Relaxed structures from a DFT study of a regular Al-Sn bond near the interface of amorphous Al2O3 on SnO(001)

They can include metastable forms and reference structures, such as a clean host or a free molecule. Learned potentials proposed many of the starting structures, and made any amorphous part.

A reaction's end (Al50ClHO123Sn48), relaxed in r2SCAN+rVV10:
223
Lattice="10.7281 0 0 0 10.7281 0 0 0 28.4067" pbc="T T T"
Sn 9.865 4.714 1.631
Sn 7.08 7.376 1.64
Sn 9.647 10.099 1.641
Sn 1.682 2.005 1.695
Sn 7.012 1.962 1.664
Sn 4.445 4.613 1.662
Sn 1.772 7.412 1.837
Sn 4.252 9.982 1.883
O 8.46 3.361 2.703
O 0.243 0.715 2.821
O 3.152 5.996 2.826
O 5.832 5.953 2.791
O 8.517 6.048 2.774
O 0.3 8.774 2.789
O 5.604 0.589 2.856
O 8.271 0.698 2.914
O 3.095 3.314 2.882
O 5.772 3.27 2.909
O 0.405 3.398 2.906
O 0.487 6.091 2.882
O 5.666 8.626 2.859
O 8.355 8.738 2.859
O 2.906 0.641 2.956
O 2.98 8.664 3.137
Sn 7.165 4.659 3.929
Sn 4.365 1.983 4.044
Sn 9.698 2.049 3.969
Sn 1.774 4.67 4.018
Sn 9.743 7.398 3.963
Sn 7.012 10.03 4.017
Sn 4.456 7.255 4.051
Sn 1.542 10.086 4.067
Sn 1.689 1.916 6.478
Sn 7.051 1.915 6.478
Sn 4.455 4.57 6.481
Sn 9.814 4.62 6.466
Sn 1.7 7.281 6.48
Sn 7.068 7.283 6.478
Sn 4.3 9.932 6.485
Sn 9.657 9.978 6.481
O 5.644 0.547 7.582
O 0.283 0.589 7.598
O 3.099 3.228 7.606
O 8.466 3.271 7.578
O 3.106 5.911 7.587
O 5.794 5.916 7.649
O 8.469 5.954 7.597
O 0.284 8.632 7.588
O 5.653 8.592 7.614
O 2.958 0.547 7.651
O 8.323 0.592 7.68
O 5.782 3.232 7.69
O 0.41 3.271 7.654
O 0.429 5.952 7.665
O 2.976 8.594 7.695
O 8.337 8.634 7.674
Sn 4.373 1.88 8.772
Sn 9.735 1.928 8.76
Sn 1.769 4.587 8.762
Sn 7.14 4.592 8.769
Sn 4.382 7.243 8.774
Sn 9.743 7.285 8.774
Sn 1.614 9.95 8.769
Sn 6.978 9.955 8.78
Sn 1.711 1.785 11.186
Sn 7.058 1.834 11.246
Sn 4.532 4.502 11.208
Sn 9.823 4.49 11.216
Sn 1.704 7.188 11.186
Sn 4.289 9.854 11.285
Sn 9.605 9.912 11.253
Sn 6.981 7.23 11.353
O 3.095 5.807 12.224
O 0.26 0.491 12.305
O 5.625 0.505 12.346
O 3.174 3.115 12.252
O 8.515 3.175 12.337
O 0.216 8.523 12.328
O 2.94 0.463 12.447
O 0.471 3.162 12.375
O 0.442 5.856 12.421
O 8.482 5.871 12.379
O 2.891 8.512 12.433
O 8.3 0.499 12.455
O 5.823 3.161 12.464
O 5.788 5.829 12.499
O 5.602 8.557 12.502
O 8.307 8.533 12.595
Sn 1.866 4.438 13.435
Sn 9.75 7.179 13.379
Sn 4.369 1.829 13.56
Sn 9.771 1.851 13.552
Sn 7.15 4.465 13.605
Sn 4.25 7.143 13.605
Sn 1.58 9.888 13.56
Sn 6.931 9.958 13.639
O 10.513 4.604 15.635
Cl 6.686 7.175 15.609
Al 10.476 6.539 15.876
O 1.578 6.272 16.038
H 7.732 6.519 16.159
O 3.155 8.818 16.434
Al 1.435 4.547 16.511
O 0.163 8.187 16.682
O 2.654 3.503 17.027
O 8.966 6.068 16.966
Al 1.959 7.721 16.951
Al 9.599 4.384 17.129
O 8.955 0.049 17.325
O 0.624 1.649 17.315
O 8.702 2.977 17.603
Al 3.942 9.805 17.594
O 5.901 4.071 17.686
Al 9.948 9.3 17.659
Al 2.255 2.024 17.816
O 3.456 0.721 17.903
Al 9.763 1.527 17.897
O 0.354 4.747 18.047
O 8.403 8.545 18.034
O 5.726 9.43 18.008
Al 7.403 10.23 18.209
Al 7.031 2.99 18.401
O 4.451 6.692 18.508
Al 8.442 6.869 18.489
O 6.775 1.249 18.723
O 1.805 7.113 18.656
Al 5.812 5.16 19.048
O 6.835 6.655 18.989
Al 5.603 7.923 18.996
O 3.138 9.329 19.12
O 0.063 9.444 19.225
Al 0.581 5.924 19.386
O 9.662 1.249 19.619
O 9.54 6.157 19.638
O 2.266 1.96 19.684
Al 3.309 6.167 19.707
Al 3.081 0.294 19.83
O 7.154 4.088 19.832
Al 1.662 8.587 19.945
O 7.75 10.137 19.996
O 1.964 5.017 20.196
Al 6.489 0.793 20.494
O 4.635 5.152 20.455
Al 9.609 10.091 20.468
O 4.624 0.601 20.671
O 5.741 8.42 20.727
Al 2.16 3.315 20.823
O 0.616 7.286 20.791
O 3.059 7.368 21.045
Al 10.047 2.039 21.097
O 1.954 10.014 21.101
O 9.002 8.472 21.318
Al 9.483 6.686 21.407
O 6.304 2.308 21.453
O 0.636 3.072 21.615
Al 7.308 3.894 21.604
Al 7.289 9.017 21.557
O 3.62 3.178 21.824
O 10.119 0.412 21.855
O 8.91 3.159 21.854
O 7.928 5.813 21.928
Al 4.517 7.939 21.931
Al 4.68 1.803 21.993
Al 1.548 6.447 22.102
O 6.907 10.689 22.131
Al 4.399 4.853 22.247
O 10.647 5.602 22.387
O 5.043 6.506 22.75
Al 2.15 9.504 22.763
O 2.686 5.3 22.917
Al 10.168 3.915 22.957
O 6.07 4.335 23.038
O 3.909 9.229 22.984
O 6.97 8.244 23.119
Al 6.784 6.35 23.17
O 1.543 7.867 23.246
Al 7.433 0.616 23.644
Al 10.552 0.586 23.572
O 4.438 1.086 23.582
O 10.549 2.307 23.949
O 1.418 10.632 23.866
O 8.997 10.686 24.149
O 7.339 2.275 24.15
O 9.161 4.406 24.366
Al 4.713 9.984 24.384
Al 2.703 4.83 24.65
Al 5.911 3.358 24.704
O 4.046 3.679 24.67
O 7.19 6.63 24.877
Al 6.978 8.443 24.925
O 6.461 10.402 24.85
Al 1.49 7.455 24.954
Al 3.782 1.835 25.122
O 1.117 4.307 25.214
O 5.179 8.405 25.274
O 2.93 6.443 25.426
Al 8.434 2.987 25.455
O 10.712 6.729 25.48
Al 0.536 2.55 25.599
O 2.143 1.844 25.728
Al 10.131 5.033 25.724
O 3.647 10.617 25.661
Al 1.731 0.008 25.837
O 1.467 8.919 25.831
O 5.342 2.038 25.916
O 7.029 4.025 25.932
Al 9.14 10.601 25.94
O 0.009 0.596 25.99
O 8.509 8.864 26.045
Al 4.359 7.208 26.318
O 8.069 1.189 26.447
Al 7.105 5.71 26.378
Al 6.365 0.742 26.458
O 9.901 3.327 26.476
Al 9.628 7.556 26.687
O 8.814 5.977 26.884
O 5.579 6.215 27.014
Al 3.924 9.994 27.426
O 3.46 8.239 27.452
Al 1.635 8.688 27.623
O 5.574 10.492 27.611
O 2.165 10.409 27.709
O 10.704 8.17 27.901

A reaction's end (Al50ClHO123Sn48), relaxed in r2SCAN+rVV10:
223
Lattice="10.7281 0 0 0 10.7281 0 0 0 28.4067" pbc="T T T"
Sn 7.066 2.064 1.582
Sn 4.492 4.717 1.596
Sn 9.955 4.827 1.567
Sn 7.156 7.49 1.563
Sn 9.739 10.19 1.582
Sn 1.746 2.097 1.65
Sn 1.844 7.508 1.852
Sn 4.305 10.075 1.852
O 8.521 3.472 2.606
O 5.904 6.057 2.705
O 8.592 6.159 2.7
O 5.663 0.691 2.799
O 0.31 0.816 2.785
O 8.334 0.807 2.824
O 3.149 3.414 2.835
O 5.832 3.374 2.837
O 3.226 6.096 2.805
O 5.75 8.731 2.805
O 8.436 8.845 2.794
O 0.378 8.882 2.781
O 2.97 0.747 2.922
O 0.468 3.495 2.86
O 0.556 6.187 2.872
O 3.058 8.757 3.136
Sn 7.235 4.765 3.837
Sn 9.746 2.158 3.894
Sn 9.799 7.5 3.917
Sn 7.092 10.14 3.943
Sn 4.435 2.093 3.986
Sn 1.839 4.755 3.984
Sn 4.556 7.352 4.002
Sn 1.612 10.202 4.04
Sn 7.109 2.04 6.377
Sn 1.753 2.064 6.39
Sn 4.523 4.704 6.386
Sn 9.889 4.749 6.37
Sn 1.827 7.428 6.388
Sn 7.194 7.407 6.375
Sn 4.416 10.077 6.391
Sn 9.776 10.107 6.382
O 0.368 0.731 7.522
O 3.05 0.703 7.534
O 5.73 0.675 7.532
O 3.142 3.383 7.525
O 8.509 3.394 7.467
O 5.896 6.043 7.526
O 0.531 6.097 7.544
O 3.212 6.063 7.518
O 8.575 6.077 7.53
O 5.803 8.729 7.502
O 0.43 8.776 7.5
O 8.406 0.712 7.551
O 0.458 3.414 7.578
O 5.824 3.36 7.593
O 3.123 8.743 7.606
O 8.485 8.753 7.577
Sn 4.434 2.025 8.684
Sn 9.793 2.058 8.655
Sn 1.842 4.739 8.672
Sn 7.211 4.716 8.663
Sn 4.518 7.387 8.665
Sn 9.874 7.42 8.669
Sn 1.738 10.102 8.677
Sn 7.1 10.081 8.672
Sn 9.886 4.568 11.027
Sn 9.802 10.149 11.046
Sn 1.765 1.979 11.11
Sn 7.091 2.003 11.104
Sn 4.577 4.675 11.119
Sn 1.992 7.402 11.082
Sn 7.106 7.367 11.087
Sn 4.411 10.048 11.174
O 0.574 6.028 12.073
O 8.4 0.637 12.214
O 3.166 3.331 12.186
O 8.507 3.307 12.193
O 3.267 6.041 12.242
O 8.639 5.961 12.213
O 0.478 8.732 12.208
O 8.56 8.692 12.186
O 0.362 0.677 12.256
O 3.034 0.663 12.31
O 5.712 0.671 12.277
O 0.455 3.342 12.294
O 5.825 3.332 12.341
O 5.951 6.002 12.308
O 5.847 8.707 12.268
O 3.156 8.716 12.428
Sn 9.914 7.343 12.961
Sn 9.796 2.008 13.443
Sn 1.883 4.663 13.351
Sn 7.102 10.101 13.429
Sn 4.424 2.017 13.47
Sn 7.224 4.629 13.471
Sn 4.555 7.343 13.524
Sn 1.741 10.079 13.502
H 0.205 6.963 14.385
Cl 8.323 7.532 14.957
O 10.452 4.514 15.709
Al 10.358 6.457 15.986
O 1.504 6.142 16.208
O 3.083 8.699 16.483
Al 1.344 4.438 16.629
O 0.114 8.113 16.734
O 2.556 3.316 16.947
Al 1.885 7.621 17.039
O 9.001 5.926 17.143
Al 9.55 4.264 17.224
O 0.543 1.469 17.368
O 8.865 10.656 17.378
O 8.624 2.852 17.642
Al 3.869 9.681 17.647
Al 9.866 9.185 17.716
Al 2.175 1.883 17.831
O 5.786 3.93 17.768
O 3.397 0.603 17.943
Al 9.68 1.402 17.947
O 5.659 9.302 18.047
O 8.327 8.428 18.125
O 0.316 4.53 18.18
Al 7.332 10.107 18.274
Al 6.958 2.874 18.452
O 4.363 6.602 18.564
Al 8.374 6.738 18.554
O 1.716 7.017 18.746
O 6.7 1.133 18.776
O 6.755 6.533 19.031
Al 5.743 5.04 19.11
Al 5.538 7.808 19.056
O 3.057 9.227 19.175
O 10.713 9.347 19.286
Al 0.506 5.801 19.461
O 9.575 1.152 19.672
O 2.208 1.869 19.709
O 9.477 6.056 19.738
Al 3.242 6.084 19.781
Al 3.018 0.197 19.874
O 7.104 3.984 19.879
Al 1.576 8.494 20.009
O 7.679 10.036 20.061
O 1.911 4.928 20.275
Al 6.425 0.696 20.547
O 4.577 5.066 20.521
Al 9.541 9.996 20.527
O 4.559 0.506 20.723
O 5.682 8.318 20.782
Al 2.098 3.214 20.862
O 0.55 7.201 20.881
Al 9.979 1.952 21.137
O 3 7.276 21.121
O 1.889 9.925 21.158
O 8.944 8.389 21.395
O 6.244 2.217 21.502
Al 9.435 6.603 21.483
Al 7.228 8.926 21.611
O 0.574 2.976 21.656
Al 7.251 3.806 21.653
O 10.062 0.33 21.904
O 3.553 3.085 21.875
O 8.85 3.067 21.916
Al 4.619 1.714 22.039
O 7.873 5.721 21.993
Al 4.462 7.844 21.994
Al 1.494 6.357 22.173
O 6.845 10.6 22.189
Al 4.337 4.76 22.311
O 10.596 5.508 22.466
O 4.984 6.413 22.82
Al 2.098 9.413 22.817
Al 10.113 3.823 23.012
O 2.631 5.21 22.991
O 3.859 9.146 23.035
O 6.013 4.241 23.091
Al 6.726 6.263 23.226
O 6.905 8.156 23.173
O 1.498 7.78 23.317
Al 10.509 0.509 23.613
O 4.392 1.005 23.633
Al 7.393 0.537 23.687
O 1.368 10.547 23.92
O 10.511 2.228 24.007
O 7.293 2.192 24.209
O 8.957 10.611 24.2
O 9.117 4.318 24.433
Al 4.673 9.905 24.424
O 4 3.598 24.729
Al 2.656 4.747 24.721
Al 5.865 3.274 24.754
O 7.146 6.548 24.93
O 6.421 10.323 24.894
Al 1.449 7.371 25.022
Al 6.934 8.363 24.975
Al 3.736 1.754 25.17
O 1.075 4.223 25.3
O 5.138 8.328 25.321
Al 8.387 2.906 25.514
O 2.89 6.361 25.497
O 10.671 6.645 25.55
Al 0.489 2.464 25.663
O 3.605 10.537 25.703
O 2.1 1.761 25.777
Al 10.092 4.947 25.787
O 1.422 8.839 25.893
Al 1.686 10.656 25.883
O 5.295 1.956 25.968
O 6.978 3.945 25.988
Al 9.101 10.521 25.989
O 10.695 0.519 26.052
O 8.468 8.785 26.094
Al 7.063 5.631 26.428
Al 4.324 7.137 26.37
Al 6.329 0.661 26.488
O 8.031 1.11 26.498
O 9.852 3.242 26.543
Al 9.584 7.479 26.746
O 8.765 5.899 26.947
O 5.549 6.154 27.081
O 3.432 8.176 27.498
Al 3.889 9.927 27.457
O 5.552 10.402 27.641
Al 1.595 8.622 27.683
O 2.128 10.344 27.755
O 10.655 8.102 27.963

A reaction's end (Al50ClHO123Sn48), relaxed in HSE06+D3(BJ):
223
Lattice="10.7281 0 0 0 10.7281 0 0 0 28.4067" pbc="T T T"
Sn 7.013 1.932 1.699
Sn 1.672 2.008 1.724
Sn 4.453 4.608 1.688
Sn 9.858 4.692 1.666
Sn 7.084 7.345 1.676
Sn 9.637 10.078 1.684
Sn 1.766 7.432 1.852
Sn 4.244 9.98 1.895
O 8.46 3.327 2.732
O 0.233 0.716 2.837
O 5.84 5.929 2.831
O 3.157 6.018 2.818
O 8.526 6.011 2.816
O 0.293 8.774 2.829
O 5.589 0.566 2.886
O 5.774 3.247 2.929
O 3.098 3.327 2.901
O 0.404 3.4 2.944
O 0.497 6.097 2.882
O 5.653 8.607 2.854
O 8.346 8.7 2.895
O 2.898 0.65 2.966
O 8.261 0.662 2.951
O 2.973 8.679 3.148
Sn 9.695 2.03 3.995
Sn 7.164 4.629 3.956
Sn 1.778 4.682 4.023
Sn 9.747 7.375 3.987
Sn 6.996 9.999 4.035
Sn 4.358 1.977 4.056
Sn 4.449 7.255 4.054
Sn 1.543 10.091 4.081
Sn 1.685 1.925 6.481
Sn 7.05 1.896 6.481
Sn 4.458 4.574 6.482
Sn 9.818 4.605 6.47
Sn 1.704 7.289 6.481
Sn 7.073 7.263 6.48
Sn 4.298 9.936 6.486
Sn 9.656 9.963 6.485
O 5.637 0.536 7.589
O 0.276 0.587 7.583
O 2.952 0.562 7.643
O 3.101 3.243 7.6
O 8.468 3.244 7.571
O 3.115 5.925 7.578
O 8.478 5.927 7.596
O 0.438 5.951 7.649
O 0.284 8.631 7.591
O 5.654 8.583 7.593
O 8.318 0.566 7.675
O 5.784 3.222 7.673
O 0.412 3.268 7.663
O 5.802 5.907 7.652
O 2.977 8.607 7.691
O 8.337 8.608 7.67
Sn 9.733 1.911 8.747
Sn 1.774 4.594 8.748
Sn 4.37 1.884 8.755
Sn 7.143 4.572 8.755
Sn 4.388 7.248 8.757
Sn 9.748 7.27 8.762
Sn 6.976 9.934 8.765
Sn 1.614 9.957 8.755
Sn 1.71 1.806 11.164
Sn 7.062 1.82 11.212
Sn 4.528 4.516 11.174
Sn 9.83 4.478 11.195
Sn 1.707 7.203 11.165
Sn 4.293 9.877 11.236
Sn 9.619 9.895 11.238
Sn 7.006 7.218 11.312
O 3.172 3.148 12.226
O 3.105 5.834 12.199
O 0.262 0.491 12.27
O 5.625 0.507 12.314
O 8.518 3.148 12.3
O 0.22 8.518 12.334
O 2.942 0.492 12.402
O 8.299 0.467 12.418
O 0.474 3.166 12.365
O 5.827 3.164 12.404
O 8.506 5.845 12.357
O 0.451 5.861 12.384
O 2.902 8.542 12.387
O 5.615 8.561 12.416
O 5.803 5.834 12.453
O 8.317 8.491 12.575
Sn 1.867 4.46 13.41
Sn 9.763 7.156 13.357
Sn 4.375 1.844 13.512
Sn 9.77 1.839 13.515
Sn 4.269 7.17 13.541
Sn 1.598 9.906 13.523
Sn 7.15 4.458 13.554
Sn 6.93 9.934 13.587
Cl 6.627 7.134 15.636
O 10.512 4.597 15.672
Al 10.462 6.534 15.887
O 1.564 6.276 16.059
H 7.678 6.508 16.151
Al 1.423 4.557 16.54
O 3.137 8.819 16.463
O 0.146 8.193 16.691
O 2.625 3.48 17.009
O 8.974 6.068 16.987
Al 1.936 7.729 16.967
Al 9.608 4.392 17.172
O 8.946 0.049 17.353
O 0.608 1.634 17.352
Al 3.93 9.798 17.621
O 8.709 2.988 17.65
O 5.901 4.066 17.722
Al 9.938 9.3 17.682
Al 2.239 2.017 17.83
O 3.437 0.713 17.921
Al 9.753 1.524 17.934
O 5.722 9.432 18.028
O 0.363 4.755 18.08
O 8.394 8.548 18.052
Al 7.4 10.232 18.239
Al 7.032 2.995 18.439
O 4.455 6.698 18.534
Al 8.442 6.872 18.499
O 1.804 7.125 18.672
O 6.779 1.253 18.753
O 6.837 6.654 19.001
Al 5.609 7.924 19.014
Al 5.809 5.165 19.07
O 3.137 9.334 19.145
O 0.056 9.444 19.242
Al 0.584 5.942 19.408
O 9.659 1.236 19.651
O 2.273 1.972 19.695
Al 3.31 6.182 19.728
O 9.543 6.175 19.65
Al 3.08 0.302 19.842
O 7.142 4.095 19.863
Al 1.66 8.596 19.959
O 7.746 10.137 20.018
O 1.966 5.035 20.218
Al 6.483 0.792 20.514
O 4.627 5.156 20.465
Al 9.609 10.094 20.486
O 4.62 0.616 20.681
O 5.745 8.421 20.738
Al 2.161 3.327 20.83
O 0.62 7.297 20.803
Al 10.05 2.029 21.123
O 3.061 7.376 21.062
O 1.954 10.019 21.109
O 9 8.475 21.332
Al 9.483 6.693 21.416
O 6.307 2.305 21.472
O 0.632 3.083 21.605
Al 7.307 3.892 21.624
Al 7.29 9.023 21.564
O 3.618 3.185 21.831
O 10.128 0.407 21.873
O 8.911 3.159 21.856
O 7.937 5.815 21.945
Al 4.523 7.942 21.94
Al 4.679 1.814 21.999
Al 1.555 6.449 22.102
O 6.897 10.689 22.14
Al 4.4 4.858 22.251
O 10.652 5.607 22.381
O 5.049 6.507 22.749
Al 2.154 9.498 22.763
Al 10.171 3.922 22.941
O 2.692 5.306 22.923
O 6.066 4.337 23.039
O 3.912 9.231 22.987
O 6.964 8.249 23.119
Al 6.784 6.361 23.165
O 1.553 7.864 23.249
Al 7.42 0.625 23.645
Al 10.553 0.583 23.594
O 4.441 1.092 23.582
O 10.558 2.313 23.928
O 1.421 10.626 23.859
O 8.981 10.697 24.137
O 7.337 2.282 24.152
O 9.171 4.407 24.354
Al 4.715 9.991 24.381
Al 2.711 4.835 24.65
Al 5.908 3.36 24.702
O 4.046 3.679 24.671
O 6.457 10.408 24.85
O 7.188 6.641 24.867
Al 6.975 8.449 24.919
Al 1.503 7.452 24.951
Al 3.782 1.836 25.117
O 1.125 4.311 25.209
O 5.182 8.417 25.275
Al 8.436 3.003 25.437
O 2.941 6.444 25.429
O 10.724 6.727 25.466
Al 0.541 2.56 25.57
O 2.139 1.843 25.712
Al 10.138 5.036 25.707
O 3.648 10.627 25.651
Al 1.731 0.006 25.816
O 1.482 8.917 25.82
O 0.001 0.586 25.939
O 5.34 2.047 25.912
O 7.031 4.036 25.918
Al 9.125 10.603 25.918
O 8.514 8.865 26.027
Al 4.367 7.219 26.318
O 8.062 1.181 26.449
Al 7.11 5.72 26.363
Al 6.357 0.747 26.453
O 9.906 3.326 26.453
Al 9.64 7.559 26.663
O 8.822 5.983 26.86
O 5.592 6.23 27.005
O 3.462 8.246 27.449
Al 3.917 10.002 27.413
Al 1.638 8.696 27.61
O 5.555 10.515 27.61
O 2.162 10.416 27.69
O 10.712 8.17 27.876

A reaction's end (Al50ClHO123Sn48), relaxed in HSE06+D3(BJ):
223
Lattice="10.7281 0 0 0 10.7281 0 0 0 28.4067" pbc="T T T"
Sn 7.077 2.044 1.606
Sn 4.513 4.722 1.609
Sn 9.958 4.817 1.591
Sn 7.167 7.469 1.589
Sn 9.738 10.179 1.613
Sn 1.748 2.111 1.667
Sn 1.844 7.538 1.864
Sn 4.304 10.081 1.857
O 8.533 3.447 2.622
O 5.921 6.043 2.736
O 8.609 6.133 2.729
O 5.658 0.676 2.817
O 0.31 0.828 2.786
O 3.165 3.437 2.843
O 5.848 3.359 2.846
O 3.239 6.129 2.783
O 5.743 8.72 2.794
O 8.433 8.818 2.818
O 0.375 8.892 2.814
O 2.97 0.767 2.924
O 8.334 0.782 2.851
O 0.48 3.507 2.885
O 0.575 6.203 2.868
O 3.054 8.781 3.143
Sn 9.756 2.15 3.907
Sn 7.246 4.744 3.854
Sn 9.81 7.489 3.931
Sn 4.439 2.097 3.987
Sn 1.855 4.777 3.979
Sn 4.557 7.359 3.996
Sn 7.086 10.121 3.951
Sn 1.621 10.219 4.045
Sn 7.119 2.028 6.37
Sn 1.76 2.081 6.382
Sn 4.54 4.717 6.376
Sn 9.905 4.74 6.365
Sn 1.842 7.443 6.38
Sn 7.211 7.393 6.367
Sn 4.424 10.089 6.382
Sn 9.784 10.098 6.377
O 8.523 3.374 7.449
O 0.371 0.736 7.497
O 3.053 0.727 7.517
O 5.733 0.672 7.528
O 8.41 0.691 7.537
O 3.156 3.407 7.505
O 5.918 6.041 7.522
O 0.554 6.102 7.519
O 3.235 6.087 7.499
O 8.596 6.057 7.518
O 5.815 8.727 7.469
O 0.442 8.782 7.495
O 0.471 3.418 7.578
O 5.839 3.358 7.567
O 8.496 8.732 7.562
O 3.135 8.766 7.593
Sn 9.803 2.048 8.632
Sn 7.227 4.703 8.639
Sn 1.861 4.753 8.648
Sn 4.536 7.401 8.638
Sn 9.892 7.411 8.646
Sn 7.108 10.067 8.646
Sn 4.442 2.038 8.657
Sn 1.748 10.117 8.653
Sn 9.903 4.554 10.998
Sn 2.017 7.421 11.05
Sn 7.141 7.365 11.046
Sn 9.819 10.125 11.022
Sn 1.769 2.004 11.074
Sn 7.102 1.987 11.064
Sn 4.589 4.697 11.079
Sn 4.431 10.075 11.124
O 0.614 6.03 12.025
O 8.514 3.276 12.141
O 3.166 3.374 12.141
O 8.404 0.602 12.17
O 0.369 0.676 12.209
O 8.694 5.927 12.196
O 3.299 6.078 12.212
O 8.598 8.646 12.163
O 0.506 8.72 12.193
O 5.879 8.714 12.187
O 3.044 0.703 12.254
O 5.721 0.67 12.259
O 0.461 3.345 12.277
O 5.831 3.336 12.274
O 5.988 6.01 12.266
O 3.189 8.757 12.373
Sn 9.957 7.316 12.934
Sn 1.892 4.688 13.314
Sn 4.43 2.043 13.413
Sn 9.805 1.996 13.394
Sn 7.242 4.621 13.415
Sn 1.769 10.1 13.448
Sn 7.115 10.083 13.381
Sn 4.589 7.371 13.461
H 0.221 6.944 14.368
Cl 8.363 7.476 14.946
O 10.432 4.514 15.75
Al 10.326 6.454 16.006
O 1.477 6.147 16.225
O 3.057 8.696 16.521
Al 1.32 4.449 16.661
O 0.088 8.11 16.76
O 2.516 3.309 16.962
Al 1.854 7.621 17.062
O 8.982 5.923 17.179
Al 9.543 4.269 17.272
O 0.519 1.466 17.412
O 8.849 10.653 17.417
O 8.622 2.858 17.701
Al 3.847 9.674 17.682
O 5.783 3.926 17.807
Al 9.846 9.18 17.751
Al 2.149 1.883 17.859
O 3.365 0.595 17.971
Al 9.662 1.397 17.994
O 5.643 9.304 18.077
O 0.308 4.548 18.215
O 8.308 8.428 18.151
Al 7.318 10.107 18.311
Al 6.949 2.876 18.5
O 4.359 6.603 18.595
Al 8.361 6.741 18.584
O 6.694 1.134 18.815
O 1.709 7.02 18.769
Al 5.729 5.044 19.139
O 6.744 6.533 19.057
Al 5.53 7.808 19.081
O 3.047 9.228 19.208
O 10.698 9.341 19.313
Al 0.498 5.816 19.493
O 9.567 1.133 19.714
O 2.204 1.876 19.733
Al 3.23 6.093 19.805
O 9.47 6.069 19.763
Al 3.006 0.201 19.896
O 7.08 3.988 19.919
Al 1.566 8.499 20.031
O 7.666 10.033 20.091
O 1.899 4.941 20.306
O 4.555 5.065 20.536
Al 6.409 0.691 20.577
Al 9.532 9.996 20.555
O 4.544 0.517 20.742
O 5.675 8.317 20.802
Al 2.089 3.222 20.881
O 0.545 7.206 20.9
O 2.993 7.279 21.144
Al 9.973 1.937 21.174
O 1.88 9.926 21.175
O 8.931 8.387 21.417
O 6.238 2.208 21.53
Al 9.426 6.605 21.504
Al 7.219 8.928 21.626
O 0.559 2.982 21.658
Al 7.241 3.799 21.683
O 10.061 0.319 21.933
O 3.543 3.087 21.891
O 8.841 3.061 21.927
O 7.872 5.717 22.02
Al 4.457 7.843 22.01
Al 4.609 1.721 22.054
Al 1.492 6.353 22.18
O 6.825 10.594 22.207
Al 4.327 4.761 22.32
O 10.592 5.508 22.47
O 4.981 6.409 22.823
Al 2.092 9.402 22.826
Al 10.106 3.824 23.007
O 2.629 5.211 23.004
O 3.851 9.142 23.047
O 5.998 4.237 23.101
Al 6.718 6.27 23.23
O 6.891 8.156 23.181
O 1.497 7.771 23.327
Al 10.5 0.5 23.645
O 4.385 1.005 23.642
Al 7.371 0.541 23.696
O 1.362 10.534 23.922
O 10.509 2.227 23.996
O 7.282 2.193 24.219
O 8.931 10.614 24.198
O 9.117 4.312 24.43
Al 4.664 9.908 24.428
O 3.989 3.591 24.739
Al 2.654 4.745 24.728
Al 5.852 3.27 24.761
O 7.135 6.553 24.929
O 6.408 10.322 24.902
Al 1.452 7.362 25.027
Al 6.923 8.363 24.977
Al 3.726 1.749 25.174
O 1.073 4.221 25.3
O 5.131 8.334 25.328
Al 8.38 2.914 25.506
O 2.89 6.355 25.506
O 10.672 6.636 25.544
Al 0.485 2.468 25.643
O 3.597 10.541 25.701
O 2.086 1.754 25.771
Al 10.089 4.943 25.779
O 1.426 8.831 25.891
Al 1.676 10.648 25.872
O 10.678 0.504 26.012
O 5.284 1.958 25.972
O 6.971 3.949 25.983
Al 9.077 10.517 25.977
O 8.463 8.78 26.085
Al 7.059 5.634 26.42
Al 4.322 7.14 26.375
Al 6.313 0.661 26.489
O 8.015 1.098 26.507
O 9.848 3.235 26.53
Al 9.586 7.475 26.73
O 8.764 5.898 26.931
O 5.549 6.159 27.078
Al 3.874 9.926 27.449
O 3.427 8.175 27.501
O 5.527 10.416 27.644
Al 1.589 8.623 27.679
O 2.117 10.343 27.744
O 10.655 8.091 27.946
